Simulation summary

crystal & case & method & effective coordination number of N & mean bond length of N [Å] \\
\hline
wurtzite Al0.83Sc0.17N with Lu on 16.7% of the cation sites & stress-free, one quasi-random Al32Sc8Lu8N48 cell & r2SCAN+rVV10 & 3.7 & 1.953 \\
Hf-doped zinc-blende Al$_{0.67}$Sc$_{0.33}$N (18.8% of cation sites) with 6.25% compensating cation vacancies & zero external stress, random alloy modelled by one Al$_{20}$Sc$_{16}$Hf$_9$N$_{48}$ SQS & r2SCAN+rVV10 & 3.6 & 1.992 \\
sphalerite-structure AlN:(Zn,Ti) with 4.17 at.% Zn and 4.17 at.% Ti relative to all cations & zero external stress, random alloy modelled by one Al$_{44}$Zn$_2$Ti$_2$N$_{48}$ SQS & r2SCAN+rVV10 & 4.0 & 1.895 \\
wz-AlN:Mg,Zr with 16.7% Mg and 16.7% Zr as percentages of all cation sites & (0001) film, -1% epitaxial strain, one Al$_{32}$Mg$_8$Zr$_8$N$_{48}$ SQS supercell & r2SCAN+rVV10 & 3.8 & 1.935 \\
zinc and silicon co-doped AlN, hexagonal BN-like polymorph with planarity enforced, 16.7% and 16.7% of cation sites respectively & zero external stress, random alloy modelled by one Al$_{32}$Zn$_8$Si$_8$N$_{48}$ SQS & r2SCAN+rVV10 & 4.2 & 1.921 \\
wz-GaN:Zn,Ti with 12.5% Zn and 12.5% Ti as percentages of all cation sites & zero external stress, random alloy modelled by one Ga$_{36}$Zn$_6$Ti$_6$N$_{48}$ SQS & r2SCAN+rVV10 & 3.9 & 1.950 \\
yttrium-doped Ga$_{0.75}$Sc$_{0.25}$N, hexagonal BN-like polymorph with planarity enforced, 2.08% cation-site doping & zero external stress, random alloy modelled by one Ga$_{35}$Sc$_{12}$YN$_{48}$ SQS & r2SCAN+rVV10 & 4.1 & 2.023 \\
HfO$_2$:Ta,N (P21/c monoclinic) with 6.25% cation-site Ta and 3.12% anion-site N & zero external stress, random alloy modelled by one Hf$_{30}$Ta$_2$O$_{62}$N$_2$ SQS & r2SCAN+rVV10 & 3.6 & 2.114 \\
wz-GaN:Be,Ti with 8.33% Be and 8.33% Ti as percentages of all cation sites & zero external stress, random alloy modelled by one Ga$_{40}$Be$_4$Ti$_4$N$_{48}$ SQS & r2SCAN+rVV10 & 3.9 & 1.928 \\
wurtzite Al0.67Sc0.33N with Ga on 8.33% of the cation sites & (0001) film at +3% biaxial strain, one quasi-random Al28Sc16Ga4N48 cell & r2SCAN+rVV10 & 3.8 & 1.974 \\
w-Al$_{0.67}$Sc$_{0.33}$N:Gd with Gd at 4.17% of cation sites & zero external stress, random alloy modelled by one Al$_{30}$Sc$_{16}$Gd$_2$N$_{48}$ SQS & r2SCAN+rVV10 & 3.7 & 1.957 \\
wurtzite GaN with Ca on 25% of the cation sites and Zr on 25% of the cation sites & stress-free, one quasi-random Ga24Ca12Zr12N48 cell & r2SCAN+rVV10 & 3.4 & 2.027 \\